Calculations on a neutral Al antisite on the Sb site in Al$_{3}$As$_{2}$Sb [P3m1] (24-atom cell, chemical potentials of the pure elements) with PET-OMAD-S (machine-learned potential) yield a formation energy of 2.22 eV.
Calculations on a neutral W antisite on the Mo site (site 3 of 3) in ordered W$_{0.25}$Mo$_{0.75}$SeTe [P3m1] (36-atom cell, chemical potentials of the pure elements) with rVV10 yield a formation energy of 0.50 eV.
With SevenNet-0 (machine-learned potential), we obtain for a neutral Al monovacancy in yttrium aluminum germanide YAl$_{2}$Ge$_{2}$ [P-3m1] (30-atom cell, chemical potentials of the pure elements) a formation energy of 0.53 eV.
Calculations on a neutral Ga antisite on the Al site in gallium aluminum nitride Ga$_{2}$AlN$_{3}$ [Imm2] (30-atom cell, chemical potentials of the pure elements) with PBE+D3 (remark: doubtful: it includes the strain energy of another functional's geometry) yield a formation energy of 1.93 eV.
With r2SCAN, we obtain for a neutral Bi monovacancy in sodium bismuth titanium oxide NaBiTi$_{2}$O$_{6}$ [R3] (40-atom cell, chemical potentials of the pure elements) a formation energy of 5.59 eV.
With optB88-vdW, we obtain for a neutral Ba monovacancy in ordered Ba$_{0.5}$Sr$_{0.5}$TiO$_{3}$ [I4mm] (40-atom cell, chemical potentials of the pure elements) (remark: doubtful: it includes the strain energy of another functional's geometry) a formation energy of 9.36 eV.
Calculations on a neutral Al monovacancy in aluminum antimonide AlSb [P3m1] (Sb-rich chemical potentials, 36 atoms per supercell, biaxial ε$_{∥}$ = +2.25% in (0001)) with PBE (remark: doubtful: it includes the strain energy of another functional's geometry) yield a formation energy of 1.99 eV.
Calculations on a neutral O vacancy (site 1 of 3) in TaNb3O8 [Cmmm] (24-atom cell, from the pure elements) with MACE-MPA-0 (machine-learned potential) yield a formation energy of 5.33 eV.